Task: estimate the ωB97M-V//ωB97X-D3(BJ) result for dissociative ionization of gas-phase SiH₃Br by electron impact to give SiH₃⁺ + Br + 2e⁻ (remark: not checked against measurements).
Answer: thermodynamic energy threshold E_thr at 0 K 11.88 eV

Q: What does r²SCAN-D4//ωB97X-D3(BJ) give for the gas-phase dissociative ionization e⁻ + V(NH2)2 → V(NH2) + NH2⁺ + 2 e⁻ (remark: not checked against measurements)?
A: The thermodynamic energy threshold E_thr at 0 K is 14.71 eV.